With PBEsol, we obtain for AlInP2 (P-4m2) (+2.4% strain along [001], no Poisson relaxation) an energy relative to the unstrained structure of 4.291 meV atom⁻¹ and an axial stress under uniaxial loading (tensile positive) of 2.534 GPa.

With r2SCAN+rVV10, we obtain for antiperovskite SnCa3O (uniaxial strain ε = +2.25% along [001]) an energy relative to the unstrained structure of 3.990 meV atom⁻¹ and an axial stress under uniaxial loading (tensile positive) of 2.383 GPa.

Calculations on Sn4Cd2S3Se3 (P2/m) (+1% isotropic strain within the (100) plane) with PBEsol yield an energy relative to the unstrained structure of 1.200 meV atom⁻¹ and an average in-plane stress (tensile positive) of 0.862 GPa.

With MACE-MPA-0 (machine-learned potential), we obtain for Al4PSbAs2 (I-4) (+2.4% biaxial strain in the (110) plane, other dimensions held) an energy relative to the unstrained structure of 14.46 meV atom⁻¹ and an average in-plane stress (tensile positive) of 3.782 GPa.

With LDA, we obtain for Tl2TeCl6 (Fm-3m) (+2% uniaxial strain along [001], other dimensions held) an energy relative to the unstrained structure of 0.957 meV atom⁻¹ and an axial stress under uniaxial loading (tensile positive) of 0.760 GPa.

With PBEsol, we obtain for MoReO6 (P4/mmm) (+2.4% isotropic strain within the (001) plane) (remark: doubtful) an energy relative to the unstrained structure of 28.76 meV atom⁻¹.

With MACE-MPA-0 (machine-learned potential), we obtain for Zn3Cd2Mg3O8 (P3m1) (uniaxial strain ε = -1.5% along [1-100]) an energy relative to the unstrained structure of 0.908 meV atom⁻¹ and an axial stress under uniaxial loading (tensile positive) of -1.447 GPa.

With PBE, we obtain for Ba3ZrTi2O9 (Amm2) (+3% biaxial strain in the (100) plane) (remark: doubtful) an energy relative to the unstrained structure of 11.01 meV atom⁻¹.

With LDA, we obtain for SnPbSSe (Pmm2) (uniaxial strain ε = -3% along [001]) an energy relative to the unstrained structure of 3.619 meV atom⁻¹ and an axial stress under uniaxial loading (tensile positive) of -1.554 GPa.

With PET-OMAD-S+D3(BJ) (machine-learned potential), we obtain for Zn3MgO4 (P3m1) (+1.2% isotropic strain within the (0001) plane) an energy relative to the unstrained structure of 2.060 meV atom⁻¹ and an average in-plane stress (tensile positive) of 2.317 GPa.

Calculations on VNbTi2N4 (Pmmm) (-2% isotropic strain within the (001) plane) with GFN1-xTB (tight binding) yield an energy relative to the unstrained structure of 9.859 meV atom⁻¹ and an average in-plane stress (tensile positive) of -9.326 GPa.

Calculations on Sr2SnTiO6 (I4/m) (-1% biaxial strain in the (100) plane) with PBEsol yield an energy relative to the unstrained structure of 2.878 meV atom⁻¹ and an average in-plane stress (tensile positive) of -3.483 GPa.

Calculations on In5BN4P2 (P3m1) (+2% (0001) biaxial strain, out-of-plane dimension fixed) with SevenNet-0+D3(BJ) (machine-learned potential) yield an energy relative to the unstrained structure of 7.370 meV atom⁻¹ and an average in-plane stress (tensile positive) of 3.460 GPa.

With PET-OMat-S (machine-learned potential), we obtain for Sn2Cu3Au3 (Amm2) (+3.38% shear deformation between [001] and [100]) (remark: doubtful: it relaxed to a cell whose proportions differ from the given one's by over 8%) an energy relative to the unstrained structure of 2.166 meV atom⁻¹ and a tangential stress of 1.161 GPa.

Calculations on Hg2SSe (P3m1) (-3% biaxial strain in the (0001) plane) with LDA yield an energy relative to the unstrained structure of 13.96 meV atom⁻¹ and an average in-plane stress (tensile positive) of -2.668 GPa.

With PBE, we obtain for Ag3TlSe2 (C2/m) (-1.6% isotropic strain within the (001) plane) an energy relative to the unstrained structure of 1.831 meV atom⁻¹ and an average in-plane stress (tensile positive) of -0.746 GPa.

Calculations on SnGeO4 (Cmmm) (-1.5% uniaxial strain along [010]) with PET-MAD-S 1.6 (machine-learned potential) yield an energy relative to the unstrained structure of 3.425 meV atom⁻¹ and an axial stress under uniaxial loading (tensile positive) of -6.938 GPa.

With LDA, we obtain for AlIn2P2Sb (I-4m2) (+1.5% isotropic strain within the (001) plane) an energy relative to the unstrained structure of 3.119 meV atom⁻¹ and an average in-plane stress (tensile positive) of 1.258 GPa.

Calculations on anatase titania (-1.5% isotropic strain within the (001) plane) with rigid-ion Morse (force field) yield an energy relative to the unstrained structure of 5.064 meV atom⁻¹ and an average in-plane stress (tensile positive) of -4.747 GPa.

With PBEsol, we obtain for Ti2LaKO6 (I-42m) (+1.5% isotropic strain within the (001) plane) an energy relative to the unstrained structure of 5.421 meV atom⁻¹ and an average in-plane stress (tensile positive) of 4.853 GPa.

Calculations on Al3GaInAs5 (R3m) (+0.75% isotropic strain within the (0001) plane) with GFN1-xTB (tight binding) yield an energy relative to the unstrained structure of 0.881 meV atom⁻¹ and an average in-plane stress (tensile positive) of 0.821 GPa.

Calculations on Nb3ZrO8 (I-42m) (-1.5% biaxial strain in the (110) plane) with MACE-MPA-0 (machine-learned potential) yield an energy relative to the unstrained structure of -3.899 meV atom⁻¹ and an average in-plane stress (tensile positive) of -0.254 GPa.

Calculations on Hf2ZrSr3O9 (P4/mmm) (-1.5% isotropic strain within the (110) plane) with PBEsol yield an energy relative to the unstrained structure of 6.887 meV atom⁻¹ and an average in-plane stress (tensile positive) of -5.238 GPa.

Calculations on CdZnSeTe (Pm) (+1% biaxial strain in the (001) plane) with PET-MAD-S 1.6+D3(BJ) (machine-learned potential) yield an energy relative to the unstrained structure of 1.302 meV atom⁻¹ and an average in-plane stress (tensile positive) of 0.736 GPa.

With PET-OMat-S (machine-learned potential), we obtain for Sr2TiRuO6 (P4/mmm) (+2.4% biaxial strain in the (100) plane, other dimensions held) an energy relative to the unstrained structure of 15.96 meV atom⁻¹ and an average in-plane stress (tensile positive) of 8.175 GPa.

With SevenNet-0 (machine-learned potential), we obtain for FeTlCs2F6 (Fm-3m) (+2.25% shear deformation between [110] and [001]) an energy relative to the unstrained structure of 0.284 meV atom⁻¹ and a tangential stress of 0.195 GPa.

Calculations on alpha-gallium(III) oxide (uniaxial strain ε = +1% along [0001]) with PET-OMAD-S (machine-learned potential) yield an energy relative to the unstrained structure of 0.840 meV atom⁻¹ and an axial stress under uniaxial loading (tensile positive) of 2.712 GPa.

Calculations on W3MoS8 (R3m) (-2.25% (0001) biaxial strain, out-of-plane dimension fixed) with LDA yield an energy relative to the unstrained structure of 18.41 meV atom⁻¹ and an average in-plane stress (tensile positive) of -8.178 GPa.

Calculations on NbTaC2 (R-3m) (-1.5% isotropic strain within the (0001) plane) with PET-MAD-S 1.6 (machine-learned potential) yield an energy relative to the unstrained structure of 5.389 meV atom⁻¹ and an average in-plane stress (tensile positive) of -5.281 GPa.

Calculations on Cu2AgPd (P4/mmm) (-1.5% isotropic strain within the (001) plane) with EAM (force field) yield an energy relative to the unstrained structure of 1.056 meV atom⁻¹ and an average in-plane stress (tensile positive) of -0.890 GPa.

Calculations on CsRbOs4O12 (I-4m2) (-3% biaxial strain in the (001) plane) with MACE-MPA-0 (machine-learned potential) (remark: doubtful) yield an energy relative to the unstrained structure of 16.14 meV atom⁻¹ and an average in-plane stress (tensile positive) of -5.905 GPa.

Calculations on ZnMgO2 (P3m1) (+3% shear deformation between [1-100] and [11-20]) with MACE-MPA-0 (machine-learned potential) yield an energy relative to the unstrained structure of 1.511 meV atom⁻¹ and a tangential stress of 1.313 GPa.